Relaxed structures from a DFT study of Cl on S's site at the Zn core of the 30° Shockley partial in ZnS (F-43m)

They can include metastable forms and reference structures, such as a clean host or a free molecule. Learned potentials proposed many of the starting structures, and made any amorphous part.

The defect in the dipole's cell (ClS287Zn288, charge +1), relaxed in r2SCAN:
576
Lattice="20.4859 -18.6917 0.9476 19.2474 18.6917 -1.1336 0 0 15.2456" pbc="T T T"
Zn 12.668 9.67 -0.458
Zn 25.898 9.778 -0.528
S 12.693 12.034 -0.46
S 25.898 12.079 -0.488
S 21.553 5.834 -0.36
Zn 17.105 6.579 -0.36
Zn 23.72 6.65 -0.426
S 17.102 8.921 -0.396
S 23.715 8.961 -0.44
Zn 19.301 9.709 -0.392
S 19.317 12.043 -0.376
Zn 14.915 12.789 -0.389
Zn 21.521 12.847 -0.404
Zn 21.6 3.511 -0.274
S 21.554 15.175 -0.34
Zn 17.187 15.93 -0.304
S 24.019 -0.404 -0.07
Zn 19.602 0.386 -0.085
Zn 26.136 0.43 -0.119
Zn 12.991 0.331 -0.02
S 22.004 -3.502 0.095
Zn 17.556 -2.725 0.093
Zn 24.192 -2.749 0.116
S 15.389 -3.514 0.168
S 28.751 -3.439 0.228
Zn 28.737 -5.844 0.313
S 13.265 -6.647 0.354
Zn 11.035 -2.725 0.389
Zn 30.999 -2.813 0.535
Zn 8.857 -5.828 0.552
S 35.445 -3.551 0.624
S 8.84 -3.537 0.638
Zn 4.519 -2.703 0.741
S 4.584 -0.373 0.848
S 31.219 -0.394 0.797
S 37.774 -0.417 0.755
Zn 35.616 0.378 0.798
Zn 2.426 0.41 0.913
Zn 9.137 0.311 0.962
S 35.742 2.709 0.978
Zn 4.837 3.516 1.093
Zn 31.699 3.661 1.073
S 9.325 2.678 1.221
S 31.435 5.899 1.173
Zn 29.258 0.45 1.318
Cl 29.249 2.808 1.348
Zn 7.122 6.59 1.255
S 11.56 5.763 1.417
Zn 26.992 6.708 1.354
S 27.013 8.997 1.368
Zn 24.812 12.877 1.428
Zn 11.572 3.372 1.466
S 24.845 5.865 1.484
Zn 13.764 6.542 1.497
Zn 20.425 6.611 1.544
S 13.777 8.904 1.455
S 20.414 8.939 1.513
Zn 15.984 9.677 1.506
Zn 22.603 9.744 1.471
S 16.01 12.026 1.517
S 22.612 12.064 1.495
Zn 18.221 12.813 1.534
S 16.117 2.708 1.61
S 22.731 2.716 1.641
Zn 18.295 3.487 1.638
Zn 24.858 3.565 1.559
S 18.241 5.822 1.553
S 18.264 15.152 1.596
Zn 20.48 15.96 1.576
S 20.73 -0.4 1.835
S 27.292 -0.377 1.844
Zn 16.31 0.375 1.822
Zn 22.885 0.391 1.82
S 14.167 -0.41 1.889
S 23.083 -15.944 2.024
S 18.685 -3.506 2.007
S 25.352 -3.49 2.045
Zn 20.863 -2.733 1.989
Zn 18.716 -15.173 2.056
S 18.761 -12.844 2.125
S 25.373 -12.827 2.118
Zn 20.975 -12.053 2.1
S 20.984 -9.717 2.12
Zn 23.192 -8.947 2.128
S 16.554 -6.616 2.147
S 23.183 -6.601 2.093
Zn 25.387 -5.854 2.133
Zn 18.741 -5.833 2.09
Zn 27.558 -2.784 2.101
Zn 14.258 -2.725 2.07
Zn 14.427 -12.024 2.206
S 14.39 -9.729 2.246
S 27.621 -9.735 2.195
Zn 16.589 -8.931 2.164
S 29.85 -6.611 2.235
Zn 29.837 -8.992 2.286
Zn 12.159 -5.86 2.268
S 12.124 -3.578 2.259
Zn 9.971 -8.921 2.389
S 9.955 -6.628 2.441
Zn 32.077 -5.898 2.389
S 32.115 -3.524 2.447
Zn 34.363 -2.786 2.533
S 5.581 -3.502 2.634
Zn 7.796 -2.688 2.564
S 7.835 -0.384 2.747
S 34.493 -0.431 2.695
Zn 38.885 0.39 2.67
S 1.318 -0.393 2.81
Zn 5.707 0.409 2.759
Zn 32.377 0.413 2.75
Zn 34.717 3.524 2.9
S 5.93 2.749 3
S 32.467 2.729 2.998
Zn 8.202 3.436 3.112
Zn 30.368 6.693 3.119
S 8.219 5.81 3.168
S 28.145 5.949 3.245
Zn 10.446 6.541 3.306
S 10.455 8.918 3.257
Zn 25.897 9.778 3.285
S 25.898 12.079 3.322
S 12.764 2.67 3.414
S 14.91 5.804 3.414
Zn 23.719 6.649 3.4
S 17.102 8.921 3.415
S 23.714 8.961 3.372
Zn 12.668 9.67 3.353
Zn 19.301 9.709 3.42
S 12.693 12.034 3.351
S 19.317 12.043 3.436
Zn 14.914 12.789 3.423
Zn 21.521 12.847 3.408
S 25.961 2.728 3.48
Zn 14.949 3.454 3.495
Zn 21.6 3.509 3.54
Zn 27.962 3.742 3.542
S 21.552 5.833 3.453
Zn 17.105 6.579 3.452
S 21.554 15.175 3.472
Zn 17.187 15.929 3.509
S 19.437 2.713 3.557
S 10.932 -0.537 3.697
S 17.444 -0.4 3.743
S 24.016 -0.409 3.745
Zn 19.601 0.386 3.727
Zn 12.991 0.331 3.791
Zn 26.136 0.422 3.761
Zn 22.002 -15.168 3.933
S 22.002 -3.505 3.907
Zn 24.19 -2.753 3.935
Zn 17.555 -2.725 3.905
S 19.779 -15.966 3.954
S 22.06 -12.829 4.002
Zn 24.28 -12.058 4.022
Zn 17.688 -12.05 4.038
S 24.3 -9.709 4.037
Zn 19.881 -8.942 4.026
S 19.859 -6.611 3.998
S 26.523 -6.595 4.049
Zn 22.054 -5.845 3.992
S 15.389 -3.515 3.979
S 28.749 -3.448 4.038
S 15.473 -12.852 4.102
S 17.679 -9.727 4.065
Zn 26.517 -8.962 4.093
Zn 15.44 -5.827 4.056
Zn 28.735 -5.847 4.125
Zn 13.292 -8.944 4.164
S 13.264 -6.649 4.166
Zn 11.035 -2.725 4.201
S 11.081 -9.71 4.28
Zn 8.857 -5.828 4.364
S 35.444 -3.551 4.437
S 8.84 -3.537 4.449
Zn 30.992 -2.798 4.352
Zn 4.519 -2.704 4.553
S 31.178 -0.406 4.612
S 37.776 -0.418 4.567
Zn 35.617 0.374 4.617
S 4.584 -0.373 4.659
Zn 2.425 0.41 4.724
Zn 9.138 0.311 4.773
S 35.744 2.705 4.791
Zn 4.837 3.516 4.905
Zn 31.483 3.622 4.931
S 9.325 2.678 5.032
S 31.452 5.902 4.998
Zn 29.251 0.602 5.139
Zn 7.121 6.589 5.066
S 29.271 2.856 5.184
S 11.561 5.762 5.228
Zn 27.008 6.718 5.188
S 27.014 9.004 5.181
Zn 24.812 12.876 5.241
Zn 11.572 3.372 5.277
S 24.854 5.858 5.296
Zn 13.764 6.542 5.308
S 13.777 8.903 5.266
S 20.415 8.938 5.324
Zn 15.984 9.677 5.318
Zn 22.604 9.744 5.285
S 16.011 12.025 5.329
S 22.613 12.064 5.307
Zn 18.221 12.812 5.345
S 16.118 2.708 5.422
Zn 24.848 3.549 5.403
S 18.242 5.821 5.365
Zn 20.426 6.61 5.358
S 18.264 15.151 5.408
Zn 20.48 15.959 5.387
S 22.719 2.711 5.458
Zn 18.296 3.486 5.45
S 20.727 -0.403 5.647
Zn 16.31 0.375 5.634
Zn 22.882 0.387 5.638
S 14.167 -0.409 5.7
S 27.323 -0.393 5.661
S 23.083 -15.944 5.835
S 18.684 -3.507 5.818
Zn 20.863 -2.735 5.801
Zn 18.715 -15.174 5.867
S 18.76 -12.845 5.936
S 25.373 -12.828 5.929
Zn 20.973 -12.053 5.911
S 20.983 -9.718 5.931
Zn 23.191 -8.948 5.939
S 23.182 -6.602 5.904
Zn 25.386 -5.855 5.945
Zn 18.741 -5.833 5.902
S 25.354 -3.494 5.857
Zn 27.56 -2.778 5.911
Zn 14.259 -2.725 5.882
Zn 14.425 -12.03 6.024
S 27.62 -9.736 6.007
Zn 16.588 -8.931 5.977
S 16.554 -6.616 5.958
S 29.849 -6.614 6.046
S 14.392 -9.73 6.059
Zn 29.836 -8.993 6.097
Zn 12.16 -5.86 6.08
S 12.124 -3.578 6.07
Zn 9.974 -8.92 6.204
Zn 32.076 -5.898 6.2
S 9.955 -6.627 6.252
S 32.113 -3.527 6.258
Zn 34.358 -2.784 6.344
S 5.581 -3.503 6.445
Zn 7.796 -2.689 6.376
S 34.483 -0.431 6.505
Zn 32.361 0.42 6.547
Zn 38.886 0.39 6.482
S 1.319 -0.393 6.622
S 7.835 -0.385 6.559
Zn 5.707 0.409 6.57
Zn 34.707 3.525 6.708
S 5.93 2.749 6.811
S 32.485 2.731 6.805
Zn 8.202 3.436 6.923
Zn 30.35 6.692 6.922
S 8.219 5.81 6.979
Zn 28.113 3.643 7.115
S 28.145 5.924 7.062
Zn 10.446 6.54 7.117
S 10.455 8.917 7.068
Zn 25.899 9.777 7.102
S 25.898 12.079 7.135
S 12.764 2.67 7.225
S 14.91 5.804 7.226
Zn 23.727 6.645 7.21
S 17.102 8.92 7.226
S 23.716 8.958 7.183
Zn 12.668 9.669 7.164
Zn 19.301 9.708 7.232
S 12.693 12.032 7.162
S 19.318 12.042 7.247
Zn 14.914 12.789 7.234
Zn 21.521 12.846 7.22
S 26.007 2.743 7.288
Zn 14.95 3.453 7.306
S 21.556 5.833 7.265
Zn 17.106 6.578 7.264
S 21.554 15.174 7.283
Zn 17.186 15.93 7.319
S 19.436 2.713 7.371
Zn 21.599 3.508 7.359
S 10.932 -0.537 7.508
Zn 19.602 0.385 7.539
Zn 26.143 0.437 7.541
S 17.444 -0.4 7.555
S 24.022 -0.406 7.556
Zn 12.991 0.331 7.603
Zn 22.002 -15.168 7.744
S 22.004 -3.503 7.718
Zn 17.555 -2.726 7.717
Zn 24.192 -2.749 7.745
S 19.78 -15.966 7.765
S 22.061 -12.829 7.813
Zn 24.281 -12.059 7.834
S 24.3 -9.71 7.848
Zn 19.883 -8.941 7.838
S 19.86 -6.61 7.81
Zn 22.055 -5.843 7.804
S 15.389 -3.515 7.791
S 28.75 -3.451 7.849
S 15.481 -12.851 7.916
Zn 17.69 -12.049 7.85
S 17.682 -9.726 7.877
Zn 26.517 -8.962 7.904
S 26.523 -6.596 7.861
Zn 15.44 -5.827 7.867
Zn 28.735 -5.846 7.936
Zn 13.292 -8.946 7.975
S 13.265 -6.649 7.978
Zn 11.035 -2.725 8.013
S 11.081 -9.707 8.094
Zn 8.857 -5.828 8.175
S 35.444 -3.551 8.246
Zn 30.991 -2.793 8.16
S 8.84 -3.537 8.261
Zn 4.52 -2.704 8.364
S 31.177 -0.407 8.421
S 37.773 -0.418 8.378
Zn 35.612 0.376 8.421
S 4.584 -0.373 8.471
Zn 2.426 0.41 8.535
Zn 9.138 0.311 8.585
S 35.749 2.706 8.599
Zn 4.838 3.516 8.716
Zn 31.48 3.607 8.728
S 9.325 2.678 8.844
S 31.45 5.896 8.802
Zn 29.255 0.616 8.943
Zn 7.122 6.589 8.877
S 29.266 2.863 8.981
S 11.56 5.762 9.04
Zn 27.019 6.698 8.983
S 27.016 8.993 8.991
Zn 11.572 3.372 9.089
S 24.857 5.857 9.108
Zn 13.764 6.541 9.12
S 13.777 8.903 9.078
S 20.416 8.938 9.136
Zn 15.984 9.677 9.129
Zn 22.606 9.742 9.095
S 16.011 12.025 9.14
S 22.613 12.063 9.118
Zn 24.812 12.877 9.052
S 16.118 2.708 9.234
Zn 24.878 3.548 9.19
S 18.243 5.822 9.176
Zn 20.428 6.61 9.168
Zn 18.222 12.812 9.156
S 18.265 15.151 9.218
Zn 20.481 15.959 9.198
S 22.738 2.716 9.268
Zn 18.295 3.487 9.263
Zn 16.31 0.375 9.445
Zn 22.887 0.392 9.443
S 14.167 -0.409 9.512
S 20.731 -0.401 9.458
S 27.326 -0.389 9.463
S 23.084 -15.944 9.646
S 18.686 -3.505 9.63
Zn 20.865 -2.733 9.612
Zn 18.717 -15.174 9.677
S 18.765 -12.844 9.748
S 25.373 -12.828 9.74
Zn 20.976 -12.053 9.722
S 20.985 -9.717 9.743
S 23.184 -6.601 9.716
Zn 18.742 -5.832 9.713
S 25.356 -3.492 9.667
Zn 27.562 -2.767 9.716
Zn 14.259 -2.724 9.693
Zn 14.418 -12.033 9.831
S 27.621 -9.737 9.818
Zn 16.588 -8.931 9.787
Zn 23.192 -8.947 9.75
S 16.555 -6.616 9.77
Zn 25.387 -5.852 9.755
S 14.393 -9.731 9.87
Zn 29.837 -8.993 9.908
S 29.849 -6.615 9.857
Zn 12.16 -5.86 9.891
S 12.125 -3.578 9.882
Zn 9.971 -8.92 10.013
Zn 32.076 -5.898 10.01
S 9.955 -6.626 10.064
S 32.114 -3.528 10.067
Zn 34.358 -2.783 10.153
Zn 7.796 -2.688 10.187
S 5.581 -3.503 10.257
S 34.485 -0.431 10.315
Zn 32.361 0.419 10.341
Zn 38.886 0.389 10.29
S 1.319 -0.394 10.433
S 7.835 -0.385 10.37
Zn 5.707 0.409 10.382
Zn 34.711 3.526 10.511
S 5.93 2.749 10.623
S 32.49 2.73 10.612
Zn 8.202 3.436 10.735
Zn 30.351 6.693 10.714
S 8.219 5.81 10.791
Zn 28.116 3.643 10.877
S 28.148 5.924 10.877
Zn 10.445 6.541 10.929
S 10.454 8.918 10.88
Zn 25.901 9.775 10.905
S 25.899 12.078 10.945
S 12.764 2.67 11.037
S 14.91 5.804 11.037
Zn 23.73 6.644 11.014
S 17.102 8.921 11.038
S 23.717 8.958 10.995
Zn 12.668 9.669 10.975
Zn 19.301 9.709 11.042
S 12.693 12.033 10.973
Zn 14.914 12.789 11.045
Zn 21.521 12.846 11.03
S 26.013 2.745 11.102
Zn 14.949 3.454 11.117
S 21.558 5.834 11.076
Zn 17.105 6.579 11.074
S 19.318 12.043 11.059
S 21.554 15.175 11.095
Zn 17.188 15.929 11.129
S 19.442 2.715 11.181
Zn 21.606 3.509 11.161
S 10.932 -0.536 11.32
Zn 19.603 0.387 11.348
Zn 26.144 0.437 11.331
S 17.445 -0.399 11.366
S 24.024 -0.405 11.365
Zn 12.991 0.331 11.414
S 22.005 -3.502 11.529
Zn 17.556 -2.725 11.527
S 19.784 -15.966 11.575
Zn 22.005 -15.168 11.555
S 22.062 -12.829 11.625
Zn 24.282 -12.058 11.645
Zn 19.884 -8.94 11.649
S 19.861 -6.609 11.621
Zn 22.056 -5.842 11.614
S 15.39 -3.514 11.602
Zn 24.194 -2.748 11.552
S 15.483 -12.85 11.724
Zn 17.691 -12.048 11.659
S 17.683 -9.725 11.688
S 24.301 -9.709 11.66
Zn 26.518 -8.962 11.715
S 26.524 -6.595 11.672
Zn 15.44 -5.826 11.678
Zn 28.735 -5.845 11.745
S 28.75 -3.449 11.658
Zn 13.292 -8.945 11.783
S 13.266 -6.648 11.789
Zn 11.035 -2.725 11.824
S 11.082 -9.706 11.903
Zn 8.857 -5.828 11.986
Zn 30.992 -2.799 11.967
S 35.446 -3.552 12.056
S 8.84 -3.537 12.072
Zn 4.519 -2.704 12.176
S 31.178 -0.407 12.227
S 37.777 -0.419 12.188
Zn 35.617 0.374 12.226
S 4.584 -0.373 12.282
Zn 2.426 0.41 12.347
Zn 9.137 0.311 12.396
S 35.757 2.705 12.402
Zn 4.837 3.517 12.528
Zn 31.488 3.623 12.515
S 31.455 5.903 12.604
Zn 29.251 0.604 12.742
S 9.325 2.678 12.655
Zn 7.122 6.59 12.689
S 29.276 2.856 12.776
Zn 27.016 6.711 12.78
S 27.016 9.001 12.803
Zn 11.572 3.372 12.9
S 11.56 5.763 12.852
S 24.86 5.859 12.921
Zn 13.764 6.542 12.931
S 13.777 8.904 12.889
S 20.415 8.939 12.947
Zn 15.984 9.677 12.94
Zn 22.605 9.744 12.903
S 22.613 12.064 12.929
Zn 24.813 12.876 12.862
S 16.118 2.708 13.045
Zn 24.868 3.549 12.987
S 18.242 5.822 12.987
Zn 20.426 6.611 12.976
S 16.011 12.026 12.951
Zn 18.222 12.813 12.968
S 18.264 15.152 13.03
Zn 20.481 15.96 13.009
S 22.735 2.716 13.079
Zn 18.296 3.487 13.071
Zn 22.885 0.39 13.249
S 14.167 -0.409 13.323
S 20.73 -0.4 13.269
S 27.324 -0.391 13.27
Zn 16.31 0.376 13.256
S 18.686 -3.505 13.441
Zn 20.864 -2.733 13.422
S 23.083 -15.944 13.458
Zn 18.724 -15.172 13.486
Zn 20.976 -12.052 13.534
S 23.184 -6.601 13.527
Zn 18.743 -5.831 13.524
S 25.356 -3.491 13.478
Zn 27.561 -2.773 13.524
Zn 14.259 -2.724 13.504
S 18.764 -12.843 13.559
S 25.374 -12.827 13.552
Zn 14.428 -12.029 13.636
S 20.985 -9.716 13.554
S 27.621 -9.735 13.63
Zn 16.59 -8.929 13.597
Zn 23.193 -8.947 13.562
S 16.555 -6.614 13.581
Zn 25.387 -5.852 13.565
S 14.394 -9.728 13.68
Zn 29.837 -8.991 13.72
S 29.849 -6.61 13.669
Zn 12.16 -5.859 13.701
S 12.125 -3.577 13.693
Zn 9.973 -8.918 13.82
Zn 32.078 -5.899 13.821
S 9.956 -6.626 13.875
S 32.117 -3.525 13.876
Zn 34.364 -2.787 13.964
Zn 7.796 -2.688 13.998
S 5.581 -3.503 14.068
S 34.493 -0.432 14.125
Zn 32.374 0.41 14.124
Zn 38.885 0.39 14.103
S 1.318 -0.393 14.244
S 7.835 -0.384 14.182
Zn 5.707 0.41 14.193
Zn 34.738 3.528 14.311
S 5.93 2.749 14.434
S 32.502 2.725 14.394
Zn 8.202 3.437 14.546
Zn 28.015 3.71 14.508
Zn 30.367 6.699 14.509
S 8.219 5.811 14.603
S 28.153 5.944 14.694
Zn 10.446 6.541 14.74
S 10.455 8.919 14.691
S 12.764 2.67 14.848
S 14.909 5.804 14.849
S 26.013 2.743 14.921
Zn 14.949 3.454 14.928
S 19.438 2.714 14.991
S 10.932 -0.537 15.131
S 17.444 -0.399 15.177
S 19.78 -15.965 15.389
Zn 22.003 -15.167 15.368
S 22.061 -12.829 15.437
S 19.86 -6.609 15.432
Zn 22.055 -5.842 15.426
S 15.479 -12.849 15.536
Zn 24.281 -12.057 15.457
Zn 17.692 -12.047 15.471
S 17.682 -9.725 15.499
S 24.301 -9.708 15.471
Zn 26.518 -8.96 15.527
Zn 19.883 -8.94 15.46
S 26.524 -6.592 15.484
Zn 15.44 -5.826 15.489
Zn 13.294 -8.942 15.592
S 11.082 -9.705 15.715
